Relaxed structures from a DFT study of a neutral Bi atom on As's site in clean GaAs(001)-β2(2×4)

They can include metastable forms and reference structures, such as a clean host or a free molecule. Learned potentials proposed many of the starting structures, and made any amorphous part.

A slab (As87BiGa76H24), relaxed in r2SCAN+rVV10 with the first 56 atoms held:
188
Lattice="15.9741 0 0 0 15.9741 0 0 0 27.5" pbc="T T F"
H 0.833 0 6
H 3.16 0 6
H 7.154 0 6
H 8.82 0 6
H 11.147 0 6
H 15.141 0 6
H 3.16 3.994 6
H 4.827 3.994 6
H 7.154 3.994 6
H 11.147 3.994 6
H 12.814 3.994 6
H 15.141 3.994 6
H 0.833 7.987 6
H 3.16 7.987 6
H 7.154 7.987 6
H 8.82 7.987 6
H 11.147 7.987 6
H 15.141 7.987 6
H 3.16 11.981 6
H 4.827 11.981 6
H 7.154 11.981 6
H 11.147 11.981 6
H 12.814 11.981 6
H 15.141 11.981 6
As 1.997 0 6.994
As 5.99 0 6.994
As 9.984 0 6.994
As 13.977 0 6.994
As 1.997 3.994 6.994
As 5.99 3.994 6.994
As 9.984 3.994 6.994
As 13.977 3.994 6.994
As 1.997 7.987 6.994
As 5.99 7.987 6.994
As 9.984 7.987 6.994
As 13.977 7.987 6.994
As 1.997 11.981 6.994
As 5.99 11.981 6.994
As 9.984 11.981 6.994
As 13.977 11.981 6.994
Ga 1.997 1.997 8.406
Ga 5.99 1.997 8.406
Ga 9.984 1.997 8.406
Ga 13.977 1.997 8.406
Ga 1.997 5.99 8.406
Ga 5.99 5.99 8.406
Ga 9.984 5.99 8.406
Ga 13.977 5.99 8.406
Ga 1.997 9.984 8.406
Ga 5.99 9.984 8.406
Ga 9.984 9.984 8.406
Ga 13.977 9.984 8.406
Ga 1.997 13.977 8.406
Ga 5.99 13.977 8.406
Ga 9.984 13.977 8.406
Ga 13.977 13.977 8.406
As 0.02 2.023 9.823
As 4.008 1.958 9.829
As 8.013 2.025 9.83
As 12.001 1.954 9.823
As 0.02 5.965 9.812
As 4.015 6.033 9.809
As 8.004 5.96 9.809
As 11.999 6.037 9.812
As 4.008 9.943 9.829
As 12.001 9.939 9.823
As 0.02 10.007 9.822
As 8.013 10.011 9.83
As 0.02 13.948 9.811
As 8.004 13.946 9.808
As 4.016 14.018 9.809
As 11.999 14.022 9.812
Ga 0.101 4.002 11.244
Ga 4.038 4.01 11.187
Ga 12.038 4.002 11.175
Ga 0.049 7.979 11.223
Ga 8.049 7.971 11.215
Ga 0.101 11.983 11.242
Ga 4.038 11.994 11.186
Ga 12.037 11.986 11.175
Ga 0.049 15.966 11.216
Ga 8.049 15.958 11.212
Ga 8.103 4.008 11.254
Ga 4.092 7.973 11.281
Ga 12.089 7.981 11.288
Ga 8.102 11.993 11.253
Ga 4.092 15.961 11.278
Ga 12.089 15.968 11.285
As 2.077 4.03 12.647
As 6.055 3.996 12.591
As 10.094 4.028 12.645
As 14.04 4.015 12.59
As 2.076 12.011 12.645
As 6.055 11.977 12.589
As 10.093 12.01 12.645
As 14.039 11.997 12.588
As 2.057 15.94 12.648
As 2.059 7.954 12.655
As 6.085 7.983 12.68
As 10.049 7.953 12.656
As 14.071 7.968 12.702
As 10.049 15.941 12.652
As 6.085 15.971 12.676
As 14.073 15.955 12.696
Ga 2.094 2.01 13.987
Ga 6.066 2.029 14.039
Ga 10.033 2.011 13.992
Ga 14.054 2.042 14.017
Ga 6.068 5.955 14.045
Ga 2.099 9.996 13.997
Ga 6.068 10.015 14.044
Ga 10.031 9.996 13.999
Ga 14.049 10.03 14.026
Ga 6.065 13.94 14.036
Ga 14.05 5.942 14.101
Ga 2.008 5.977 14.138
Ga 10.129 5.973 14.137
Ga 14.055 13.926 14.091
Ga 2.002 13.961 14.127
Ga 10.127 13.959 14.129
As 0.119 2.046 15.369
As 4.064 2.042 15.43
As 12.016 2.025 15.364
As 8.063 2.057 15.439
As 0.118 10.036 15.372
As 4.072 10.03 15.443
As 8.062 10.033 15.45
As 12.009 10.014 15.377
As 4.063 13.925 15.447
As 8.065 13.913 15.449
As 4.071 5.943 15.464
As 8.069 5.931 15.462
As 0.006 5.956 15.61
As 12.124 5.964 15.616
As 0.006 13.942 15.605
As 12.129 13.948 15.6
Ga 4.054 0.001 16.743
Ga 8.078 0 16.732
Ga 12.303 0.115 16.831
Ga 15.809 0.122 16.822
Ga 4.074 7.993 16.767
Ga 8.08 7.982 16.763
Ga 15.805 8.113 16.825
Ga 4.112 3.981 16.95
Ga 12.282 8.109 16.856
Ga 12.222 3.86 16.963
Ga 15.892 3.87 16.983
Ga 8.017 3.991 16.97
Ga 12.217 11.86 16.968
Ga 15.891 11.861 16.985
Ga 4.115 11.979 16.951
Ga 8.012 11.976 16.964
As 1.966 0.014 18.093
As 6.068 0 18.073
As 10.165 0.004 18.085
As 1.967 8.008 18.089
As 6.082 7.989 18.125
As 10.153 7.989 18.136
As 14.058 0.706 18.437
As 2.078 3.977 18.395
As 10.073 3.962 18.382
As 14.057 8.7 18.443
As 2.08 11.97 18.397
As 10.062 11.973 18.383
As 14.051 3.231 18.493
As 6.054 3.97 18.496
As 14.049 11.226 18.497
As 6.056 11.976 18.497
Ga 2.627 6.131 19.443
Ga 2.664 14.118 19.441
Ga 9.471 14.11 19.436
Ga 9.464 1.845 19.46
Ga 2.681 1.853 19.47
Ga 9.571 6.081 19.518
Ga 2.679 9.845 19.471
Ga 9.464 9.867 19.488
Ga 6.066 1.771 19.738
Ga 6.019 6.159 19.734
Ga 6.066 14.183 19.721
Ga 6.073 9.792 19.771
As 8.012 1.239 21.248
As 4.07 6.716 21.244
As 4.122 14.706 21.235
As 8.016 14.704 21.231
As 4.129 1.238 21.258
As 4.116 9.222 21.266
As 8.013 9.509 21.324
Bi 8.033 6.733 21.592

A slab (As87BiGa76H24), relaxed in r2SCAN+rVV10 with the first 56 atoms held:
188
Lattice="15.9741 0 0 0 15.9741 0 0 0 27.5" pbc="T T F"
H 0.833 0 6
H 3.16 0 6
H 7.154 0 6
H 8.82 0 6
H 11.147 0 6
H 15.141 0 6
H 3.16 3.994 6
H 4.827 3.994 6
H 7.154 3.994 6
H 11.147 3.994 6
H 12.814 3.994 6
H 15.141 3.994 6
H 0.833 7.987 6
H 3.16 7.987 6
H 7.154 7.987 6
H 8.82 7.987 6
H 11.147 7.987 6
H 15.141 7.987 6
H 3.16 11.981 6
H 4.827 11.981 6
H 7.154 11.981 6
H 11.147 11.981 6
H 12.814 11.981 6
H 15.141 11.981 6
As 1.997 0 6.994
As 5.99 0 6.994
As 9.984 0 6.994
As 13.977 0 6.994
As 1.997 3.994 6.994
As 5.99 3.994 6.994
As 9.984 3.994 6.994
As 13.977 3.994 6.994
As 1.997 7.987 6.994
As 5.99 7.987 6.994
As 9.984 7.987 6.994
As 13.977 7.987 6.994
As 1.997 11.981 6.994
As 5.99 11.981 6.994
As 9.984 11.981 6.994
As 13.977 11.981 6.994
Ga 1.997 1.997 8.406
Ga 5.99 1.997 8.406
Ga 9.984 1.997 8.406
Ga 13.977 1.997 8.406
Ga 1.997 5.99 8.406
Ga 5.99 5.99 8.406
Ga 9.984 5.99 8.406
Ga 13.977 5.99 8.406
Ga 1.997 9.984 8.406
Ga 5.99 9.984 8.406
Ga 9.984 9.984 8.406
Ga 13.977 9.984 8.406
Ga 1.997 13.977 8.406
Ga 5.99 13.977 8.406
Ga 9.984 13.977 8.406
Ga 13.977 13.977 8.406
As 0.02 2.023 9.822
As 4.008 1.958 9.829
As 8.013 2.025 9.829
As 12.001 1.954 9.823
As 0.02 5.965 9.812
As 4.015 6.033 9.808
As 8.004 5.96 9.809
As 11.999 6.037 9.812
As 4.008 9.943 9.829
As 12.001 9.94 9.823
As 0.02 10.007 9.822
As 8.013 10.011 9.83
As 0.02 13.948 9.812
As 8.004 13.945 9.809
As 4.015 14.018 9.809
As 11.999 14.023 9.812
Ga 0.101 4.001 11.242
Ga 4.038 4.01 11.186
Ga 12.037 4.002 11.175
Ga 0.049 7.979 11.223
Ga 8.049 7.972 11.215
Ga 0.101 11.982 11.244
Ga 4.038 11.994 11.187
Ga 12.038 11.987 11.175
Ga 0.049 15.967 11.216
Ga 8.049 15.958 11.212
Ga 8.102 4.008 11.253
Ga 4.092 7.974 11.281
Ga 12.089 7.981 11.287
Ga 8.102 11.993 11.253
Ga 4.092 15.96 11.278
Ga 12.089 15.968 11.285
As 2.076 4.029 12.645
As 6.055 3.995 12.589
As 10.093 4.029 12.646
As 14.04 4.015 12.588
As 2.077 12.009 12.646
As 6.055 11.977 12.591
As 10.094 12.011 12.645
As 14.04 11.996 12.59
As 2.057 15.942 12.648
As 2.059 7.954 12.654
As 6.085 7.984 12.68
As 10.049 7.954 12.656
As 14.071 7.968 12.702
As 10.049 15.94 12.652
As 6.085 15.97 12.676
As 14.073 15.957 12.696
Ga 2.094 2.011 13.989
Ga 6.064 2.029 14.037
Ga 10.034 2.011 13.991
Ga 14.054 2.044 14.019
Ga 6.069 5.954 14.044
Ga 2.101 9.995 14
Ga 6.067 10.015 14.046
Ga 10.035 9.997 13.998
Ga 14.049 10.028 14.028
Ga 6.066 13.94 14.038
Ga 14.05 5.941 14.098
Ga 2.007 5.975 14.136
Ga 10.125 5.975 14.138
Ga 14.055 13.928 14.089
Ga 2.002 13.961 14.126
Ga 10.127 13.959 14.13
As 0.119 2.046 15.37
As 4.065 2.043 15.432
As 12.015 2.029 15.365
As 8.061 2.055 15.433
As 0.119 10.032 15.374
As 4.073 10.025 15.448
As 8.065 10.038 15.446
As 12.01 10.012 15.381
As 4.062 13.926 15.446
As 4.07 5.938 15.458
As 8.066 5.935 15.465
As 8.066 13.911 15.454
As 0.005 5.954 15.607
As 12.124 5.962 15.613
As 0.006 13.943 15.604
As 12.13 13.952 15.599
Ga 4.053 0 16.743
Ga 8.078 0.002 16.732
Ga 12.302 0.12 16.831
Ga 15.808 0.122 16.823
Ga 4.074 7.983 16.767
Ga 8.08 7.993 16.763
Ga 15.806 8.107 16.825
Ga 12.283 8.102 16.856
Ga 12.216 3.864 16.968
Ga 15.891 3.871 16.984
Ga 4.115 3.982 16.951
Ga 8.012 3.986 16.964
Ga 12.224 11.864 16.964
Ga 15.891 11.861 16.983
Ga 4.112 11.98 16.95
Ga 8.018 11.971 16.97
As 1.966 0.013 18.093
As 6.068 0.003 18.074
As 10.165 0.022 18.085
As 1.967 7.994 18.089
As 6.082 7.988 18.125
As 10.152 8.012 18.136
As 14.057 0.707 18.438
As 2.08 3.977 18.396
As 10.062 3.973 18.382
As 14.058 8.698 18.443
As 2.078 11.971 18.395
As 10.074 11.986 18.382
As 14.049 3.233 18.495
As 6.056 3.976 18.497
As 14.05 11.225 18.495
As 6.055 11.983 18.496
Ga 2.661 6.125 19.441
Ga 2.663 14.117 19.442
Ga 9.482 14.124 19.432
Ga 2.683 1.853 19.469
Ga 9.454 1.86 19.465
Ga 9.483 6.104 19.458
Ga 2.647 9.84 19.473
Ga 9.553 9.891 19.547
Ga 6.067 1.777 19.738
Ga 6.067 14.189 19.722
Ga 6.075 6.168 19.753
Ga 6.022 9.801 19.751
As 4.109 6.721 21.242
As 4.122 14.707 21.235
As 8.02 14.705 21.225
As 4.13 1.239 21.258
As 8.008 1.24 21.254
As 8.023 6.437 21.297
As 4.081 9.227 21.267
Bi 8.027 9.208 21.615

A slab (As87BiGa76H24), relaxed in r2SCAN+rVV10 with the first 56 atoms held:
188
Lattice="15.9741 0 0 0 15.9741 0 0 0 27.5" pbc="T T F"
H 0.833 0 6
H 3.16 0 6
H 7.154 0 6
H 8.82 0 6
H 11.147 0 6
H 15.141 0 6
H 3.16 3.994 6
H 4.827 3.994 6
H 7.154 3.994 6
H 11.147 3.994 6
H 12.814 3.994 6
H 15.141 3.994 6
H 0.833 7.987 6
H 3.16 7.987 6
H 7.154 7.987 6
H 8.82 7.987 6
H 11.147 7.987 6
H 15.141 7.987 6
H 3.16 11.981 6
H 4.827 11.981 6
H 7.154 11.981 6
H 11.147 11.981 6
H 12.814 11.981 6
H 15.141 11.981 6
As 1.997 0 6.994
As 5.99 0 6.994
As 9.984 0 6.994
As 13.977 0 6.994
As 1.997 3.994 6.994
As 5.99 3.994 6.994
As 9.984 3.994 6.994
As 13.977 3.994 6.994
As 1.997 7.987 6.994
As 5.99 7.987 6.994
As 9.984 7.987 6.994
As 13.977 7.987 6.994
As 1.997 11.981 6.994
As 5.99 11.981 6.994
As 9.984 11.981 6.994
As 13.977 11.981 6.994
Ga 1.997 1.997 8.406
Ga 5.99 1.997 8.406
Ga 9.984 1.997 8.406
Ga 13.977 1.997 8.406
Ga 1.997 5.99 8.406
Ga 5.99 5.99 8.406
Ga 9.984 5.99 8.406
Ga 13.977 5.99 8.406
Ga 1.997 9.984 8.406
Ga 5.99 9.984 8.406
Ga 9.984 9.984 8.406
Ga 13.977 9.984 8.406
Ga 1.997 13.977 8.406
Ga 5.99 13.977 8.406
Ga 9.984 13.977 8.406
Ga 13.977 13.977 8.406
As 12.003 1.947 9.82
As 0.018 2.015 9.82
As 4.009 1.955 9.83
As 8.012 2.023 9.831
As 0.019 5.964 9.812
As 4.016 6.032 9.81
As 8.004 5.959 9.81
As 12.001 6.036 9.811
As 4.008 9.944 9.83
As 12.002 9.941 9.823
As 0.019 10.008 9.822
As 8.013 10.011 9.831
As 8.003 13.947 9.81
As 0.018 13.957 9.81
As 4.017 14.02 9.81
As 12.001 14.029 9.809
Ga 0.092 3.992 11.233
Ga 4.039 4.007 11.186
Ga 12.046 3.994 11.165
Ga 0.047 7.979 11.222
Ga 8.052 7.971 11.217
Ga 0.092 11.992 11.234
Ga 4.04 11.996 11.187
Ga 12.046 11.994 11.166
Ga 0.05 15.966 11.229
Ga 8.047 15.958 11.22
Ga 8.099 4.006 11.254
Ga 4.088 7.973 11.282
Ga 12.092 7.981 11.286
Ga 8.099 11.994 11.255
Ga 4.093 15.96 11.285
Ga 12.089 15.968 11.293
As 2.066 4.012 12.628
As 6.053 3.995 12.597
As 10.104 4.011 12.628
As 14.04 4.011 12.591
As 2.066 12.03 12.629
As 6.053 11.975 12.599
As 10.103 12.029 12.628
As 14.04 11.999 12.592
As 2.055 7.955 12.655
As 6.084 7.982 12.681
As 10.054 7.954 12.655
As 14.071 7.969 12.706
As 2.062 15.942 12.662
As 10.047 15.942 12.662
As 6.084 15.969 12.69
As 14.071 15.956 12.709
Ga 2.099 2.014 14.002
Ga 10.032 2.013 14.001
Ga 14.051 2.047 14.031
Ga 2.077 10.019 13.97
Ga 10.054 10.019 13.969
Ga 14.051 10.032 14.032
Ga 6.065 2.032 14.052
Ga 14.053 5.938 14.101
Ga 1.985 5.952 14.11
Ga 6.066 5.959 14.051
Ga 10.148 5.951 14.11
Ga 6.065 10.005 14.052
Ga 6.066 13.935 14.051
Ga 14.052 13.924 14.103
Ga 2.007 13.959 14.14
Ga 10.126 13.959 14.139
As 0.12 2.05 15.38
As 12.011 2.034 15.382
As 4.035 5.911 15.434
As 8.097 5.9 15.432
As 0.12 10.033 15.38
As 12.011 10.018 15.381
As 4.037 10.054 15.417
As 8.094 10.065 15.416
As 4.068 2.052 15.454
As 8.063 2.062 15.453
As 4.066 13.915 15.469
As 8.066 13.905 15.468
As 0.005 5.957 15.613
As 12.127 5.962 15.614
As 0.008 13.942 15.614
As 12.125 13.947 15.614
Ga 8.26 7.987 16.648
Ga 8.079 0 16.743
Ga 3.872 7.986 16.662
Ga 4.054 0 16.754
Ga 12.299 0.119 16.843
Ga 15.81 0.124 16.832
Ga 12.318 8.107 16.849
Ga 15.79 8.111 16.838
Ga 12.215 3.872 16.986
Ga 15.893 3.875 16.995
Ga 4.117 3.993 16.987
Ga 8.018 3.993 16.995
Ga 12.213 11.856 16.984
Ga 15.896 11.86 16.993
Ga 4.118 11.966 16.986
Ga 8.017 11.966 16.993
As 1.966 0.011 18.106
As 6.069 0.002 18.082
As 10.162 0.011 18.103
As 1.911 7.994 18.145
Bi 6.07 7.991 18.083
As 10.215 7.994 18.14
As 14.058 0.708 18.446
As 2.079 3.982 18.422
As 10.059 3.982 18.424
As 2.08 11.961 18.42
As 10.058 11.961 18.422
As 14.052 3.234 18.506
As 14.057 8.709 18.453
As 14.051 11.233 18.505
As 6.066 11.985 18.549
As 6.066 3.967 18.55
Ga 2.684 1.85 19.485
Ga 9.451 1.85 19.485
Ga 2.668 6.125 19.481
Ga 9.466 6.125 19.481
Ga 2.683 9.838 19.504
Ga 9.451 9.838 19.505
Ga 2.666 14.116 19.456
Ga 9.468 14.115 19.456
Ga 6.068 1.763 19.749
Ga 6.069 14.196 19.731
Ga 6.069 6.091 19.919
Ga 6.069 9.87 19.938
As 4.125 14.706 21.248
As 4.132 1.235 21.272
As 8.004 1.236 21.273
As 4.066 6.71 21.332
As 8.071 6.71 21.335
As 8.011 14.706 21.25
As 4.071 9.234 21.352
As 8.066 9.234 21.355

A slab (As87BiGa76H24), relaxed in r2SCAN+rVV10 with the first 56 atoms held:
188
Lattice="15.9741 0 0 0 15.9741 0 0 0 27.5" pbc="T T F"
H 0.833 0 6
H 3.16 0 6
H 7.154 0 6
H 8.82 0 6
H 11.147 0 6
H 15.141 0 6
H 3.16 3.994 6
H 4.827 3.994 6
H 7.154 3.994 6
H 11.147 3.994 6
H 12.814 3.994 6
H 15.141 3.994 6
H 0.833 7.987 6
H 3.16 7.987 6
H 7.154 7.987 6
H 8.82 7.987 6
H 11.147 7.987 6
H 15.141 7.987 6
H 3.16 11.981 6
H 4.827 11.981 6
H 7.154 11.981 6
H 11.147 11.981 6
H 12.814 11.981 6
H 15.141 11.981 6
As 1.997 0 6.994
As 5.99 0 6.994
As 9.984 0 6.994
As 13.977 0 6.994
As 1.997 3.994 6.994
As 5.99 3.994 6.994
As 9.984 3.994 6.994
As 13.977 3.994 6.994
As 1.997 7.987 6.994
As 5.99 7.987 6.994
As 9.984 7.987 6.994
As 13.977 7.987 6.994
As 1.997 11.981 6.994
As 5.99 11.981 6.994
As 9.984 11.981 6.994
As 13.977 11.981 6.994
Ga 1.997 1.997 8.406
Ga 5.99 1.997 8.406
Ga 9.984 1.997 8.406
Ga 13.977 1.997 8.406
Ga 1.997 5.99 8.406
Ga 5.99 5.99 8.406
Ga 9.984 5.99 8.406
Ga 13.977 5.99 8.406
Ga 1.997 9.984 8.406
Ga 5.99 9.984 8.406
Ga 9.984 9.984 8.406
Ga 13.977 9.984 8.406
Ga 1.997 13.977 8.406
Ga 5.99 13.977 8.406
Ga 9.984 13.977 8.406
Ga 13.977 13.977 8.406
As 0.02 2.015 9.819
As 4.008 1.956 9.827
As 8.014 2.023 9.831
As 11.999 1.952 9.824
As 0.02 5.964 9.811
As 4.016 6.033 9.808
As 8.004 5.959 9.81
As 11.999 6.036 9.813
As 4.009 9.944 9.828
As 12 9.94 9.824
As 0.02 10.008 9.822
As 8.014 10.011 9.831
As 8.005 13.946 9.811
As 0.02 13.956 9.809
As 4.016 14.022 9.806
As 11.997 14.024 9.813
Ga 0.106 3.993 11.232
Ga 4.039 4.007 11.182
Ga 12.032 4 11.174
Ga 0.05 7.98 11.221
Ga 8.048 7.971 11.217
Ga 0.107 11.991 11.233
Ga 4.042 11.998 11.18
Ga 12.032 11.988 11.175
Ga 0.042 15.967 11.228
Ga 8.048 15.957 11.219
Ga 8.104 4.005 11.254
Ga 4.097 7.973 11.281
Ga 12.09 7.981 11.289
Ga 8.105 11.993 11.256
Ga 4.091 15.961 11.281
Ga 12.083 15.968 11.291
As 2.078 4.024 12.638
As 6.054 3.989 12.586
As 14.044 3.995 12.571
As 2.062 7.955 12.65
As 2.081 12.02 12.634
As 6.055 11.981 12.587
As 14.044 12.015 12.571
As 10.091 4.027 12.653
As 6.088 7.982 12.685
As 10.049 7.952 12.659
As 14.073 7.969 12.702
As 10.093 12.006 12.656
As 2.056 15.944 12.652
As 10.045 15.939 12.667
As 6.083 15.969 12.683
As 14.061 15.956 12.71
Ga 2.091 2.013 13.993
Ga 6.061 2.03 14.044
Ga 10.023 2.013 14.006
Ga 14.04 2.047 14.032
Ga 6.073 5.944 14.041
Ga 2.111 10.006 13.98
Ga 6.073 10.021 14.043
Ga 10.026 9.987 14.011
Ga 14.065 10.053 13.999
Ga 6.064 13.936 14.044
Ga 14.069 5.916 14.07
Ga 2.013 5.97 14.124
Ga 10.118 5.977 14.144
Ga 14.041 13.924 14.102
Ga 2.003 13.963 14.127
Ga 10.119 13.954 14.146
As 0.131 10.056 15.348
As 4.06 2.045 15.438
As 12 2.039 15.39
As 0.111 2.051 15.371
As 4.07 5.932 15.449
As 4.073 10.032 15.435
As 12.033 10.043 15.359
As 8.052 2.059 15.452
As 8.058 5.928 15.475
As 8.056 10.033 15.462
As 4.06 13.922 15.453
As 8.057 13.903 15.469
As 12.15 5.935 15.585
As 0.013 5.952 15.592
As 12.118 13.937 15.626
As 0.003 13.95 15.6
Ga 4.046 0 16.746
Ga 4.059 7.985 16.741
Ga 12.516 8.1 16.711
Ga 8.065 15.972 16.741
Ga 12.291 0.117 16.843
Ga 15.802 0.127 16.823
Ga 8.038 7.982 16.778
Ga 15.868 8.121 16.786
Ga 12.203 3.869 17.013
Ga 15.885 3.876 16.984
Ga 4.106 3.987 16.958
Ga 7.999 3.989 16.994
Ga 12.205 11.845 17.015
Ga 15.898 11.872 16.973
Ga 4.111 11.972 16.957
Ga 8.004 11.966 16.996
As 1.957 0.013 18.092
As 6.054 -0.001 18.083
As 10.149 0.007 18.097
As 1.983 7.997 18.072
As 6.033 7.985 18.111
Bi 10.325 7.98 18.258
As 14.053 0.706 18.443
As 2.067 3.977 18.393
As 14.147 8.701 18.415
As 2.072 11.971 18.39
As 14.053 3.232 18.511
As 10.016 3.943 18.46
As 6.036 3.985 18.523
As 14.077 11.217 18.498
As 6.04 11.964 18.521
As 10.024 11.991 18.462
Ga 2.62 6.126 19.444
Ga 2.645 14.118 19.445
Ga 9.418 1.816 19.48
Ga 2.662 1.852 19.474
Ga 2.64 9.841 19.468
Ga 9.44 14.14 19.454
Ga 9.382 5.979 19.674
Ga 9.379 9.967 19.691
Ga 6.042 14.181 19.732
Ga 6.042 1.774 19.75
Ga 5.996 6.194 19.76
Ga 5.999 9.762 19.775
As 4.095 14.706 21.242
As 4.102 1.236 21.266
As 7.973 1.23 21.274
As 4.036 6.72 21.261
As 4.045 9.224 21.282
As 7.981 14.703 21.251
As 7.857 6.708 21.369
As 7.858 9.232 21.382

A slab (As87BiGa76H24), relaxed in r2SCAN+rVV10 with the first 56 atoms held:
188
Lattice="15.9741 0 0 0 15.9741 0 0 0 27.5" pbc="T T F"
H 0.833 0 6
H 3.16 0 6
H 7.154 0 6
H 8.82 0 6
H 11.147 0 6
H 15.141 0 6
H 3.16 3.994 6
H 4.827 3.994 6
H 7.154 3.994 6
H 11.147 3.994 6
H 12.814 3.994 6
H 15.141 3.994 6
H 0.833 7.987 6
H 3.16 7.987 6
H 7.154 7.987 6
H 8.82 7.987 6
H 11.147 7.987 6
H 15.141 7.987 6
H 3.16 11.981 6
H 4.827 11.981 6
H 7.154 11.981 6
H 11.147 11.981 6
H 12.814 11.981 6
H 15.141 11.981 6
As 1.997 0 6.994
As 5.99 0 6.994
As 9.984 0 6.994
As 13.977 0 6.994
As 1.997 3.994 6.994
As 5.99 3.994 6.994
As 9.984 3.994 6.994
As 13.977 3.994 6.994
As 1.997 7.987 6.994
As 5.99 7.987 6.994
As 9.984 7.987 6.994
As 13.977 7.987 6.994
As 1.997 11.981 6.994
As 5.99 11.981 6.994
As 9.984 11.981 6.994
As 13.977 11.981 6.994
Ga 1.997 1.997 8.406
Ga 5.99 1.997 8.406
Ga 9.984 1.997 8.406
Ga 13.977 1.997 8.406
Ga 1.997 5.99 8.406
Ga 5.99 5.99 8.406
Ga 9.984 5.99 8.406
Ga 13.977 5.99 8.406
Ga 1.997 9.984 8.406
Ga 5.99 9.984 8.406
Ga 9.984 9.984 8.406
Ga 13.977 9.984 8.406
Ga 1.997 13.977 8.406
Ga 5.99 13.977 8.406
Ga 9.984 13.977 8.406
Ga 13.977 13.977 8.406
As 0.019 2.022 9.822
As 4.008 1.959 9.829
As 8.013 2.026 9.83
As 12.001 1.955 9.822
As 0.019 5.962 9.811
As 4.015 6.031 9.809
As 8.004 5.958 9.809
As 12 6.034 9.811
As 4.008 9.943 9.83
As 12.002 9.942 9.821
As 0.018 10.01 9.821
As 8.013 10.011 9.83
As 0.019 13.949 9.81
As 8.003 13.947 9.81
As 4.016 14.02 9.809
As 12.001 14.021 9.81
Ga 0.1 3.998 11.246
Ga 4.035 4.009 11.19
Ga 12.039 4.001 11.178
Ga 0.044 7.98 11.215
Ga 8.048 7.969 11.214
Ga 0.101 11.985 11.244
Ga 4.038 11.995 11.187
Ga 12.038 11.988 11.176
Ga 0.043 15.965 11.216
Ga 8.048 15.961 11.215
Ga 8.104 4.007 11.257
Ga 4.092 7.971 11.28
Ga 12.095 7.982 11.28
Ga 8.101 11.994 11.254
Ga 4.093 15.963 11.28
Ga 12.096 15.967 11.28
As 6.054 3.994 12.594
As 10.096 4.025 12.65
As 14.04 4.011 12.595
As 2.052 7.959 12.642
As 10.057 7.959 12.642
As 2.078 12.013 12.647
As 6.053 11.98 12.593
As 10.092 12.012 12.647
As 14.04 11.999 12.591
As 2.052 15.935 12.642
As 10.057 15.935 12.642
As 6.085 0.005 12.683
As 2.074 4.026 12.65
As 6.085 7.977 12.682
As 14.071 7.962 12.702
As 14.071 15.963 12.703
Ga 2.085 1.997 13.985
Ga 10.045 1.996 13.985
Ga 14.051 2.047 14.038
Ga 2.098 9.994 13.993
Ga 6.065 10.011 14.04
Ga 10.033 9.994 13.993
Ga 14.051 10.025 14.019
Ga 6.066 13.946 14.039
Ga 6.065 2.038 14.054
Ga 6.066 5.947 14.054
Ga 14.053 5.936 14.108
Ga 1.994 5.987 14.123
Ga 10.138 5.986 14.123
Ga 14.052 13.932 14.092
Ga 2.006 13.963 14.131
Ga 10.126 13.963 14.131
As 4.048 2.028 15.432
As 8.083 2.039 15.431
As 12.009 2.036 15.387
As 0.121 2.051 15.386
As 8.087 5.945 15.448
As 4.045 5.955 15.448
As 0.118 10.026 15.368
As 4.069 10.021 15.439
As 8.062 10.031 15.438
As 12.013 10.01 15.369
As 4.067 13.935 15.454
As 8.065 13.926 15.453
As 0.007 5.949 15.62
As 12.125 5.954 15.621
As 0.006 13.945 15.602
As 12.127 13.95 15.603
Ga 4.058 0.001 16.775
Ga 8.075 0.001 16.763
Ga 12.298 0.116 16.84
Ga 15.81 0.12 16.829
Ga 4.056 7.99 16.776
Ga 8.077 7.99 16.764
Ga 12.299 8.103 16.841
Ga 15.809 8.107 16.829
Ga 3.993 3.988 16.91
Ga 8.143 3.988 16.919
Ga 4.116 11.975 16.938
Ga 8.019 11.975 16.946
Ga 12.225 3.865 17.008
Ga 15.883 3.869 17.016
Ga 12.224 11.855 16.959
Ga 15.884 11.859 16.967
As 1.965 0.015 18.113
As 10.163 0.015 18.11
As 1.964 8.003 18.115
As 6.07 8.022 18.119
As 10.164 8.002 18.113
As 6.07 15.946 18.119
As 14.058 0.688 18.445
As 14.058 8.699 18.441
As 2.07 11.97 18.362
As 10.068 11.969 18.364
As 14.052 3.213 18.518
As 2.046 3.984 18.459
As 10.092 3.984 18.462
As 14.051 11.225 18.489
As 6.066 11.971 18.475
Bi 6.065 3.982 18.637
Ga 2.647 14.094 19.433
Ga 9.487 14.093 19.432
Ga 2.7 1.835 19.512
Ga 9.436 1.835 19.513
Ga 2.682 6.153 19.487
Ga 9.453 6.153 19.488
Ga 2.667 9.869 19.461
Ga 9.468 9.87 19.462
Ga 6.068 14.128 19.733
Ga 6.068 9.823 19.752
Ga 6.069 1.592 19.934
Ga 6.069 6.382 19.915
As 4.1 14.591 21.248
As 4.077 1.115 21.345
As 8.059 1.115 21.347
As 4.073 6.844 21.325
As 8.063 6.844 21.327
As 4.107 9.343 21.273
As 8.029 9.344 21.275
As 8.036 14.591 21.251
